crystal, space group, theory, result
PbRuLaSi, P2_1/m, r²SCAN, unit cell dimension a 4.557 Å; lattice parameter b 4.416 Å; length of lattice vector c 9.104 Å; density 8.789 g/cm^3; mean NN distance 2.640 Å; conventional-cell β 101.4 degrees
TiPo, P6_3/mmc, r²SCAN, lowest q = 0 optical phonon frequency ν_opt (minus sign if imaginary) 91.69 cm⁻¹
PdNiBaP4, I-4m2, HSE, volume per atom 18.5 Å³ per atom
GaCd2LiS4, I-42m, r²SCAN, electron effective mass m* 0.23 m_0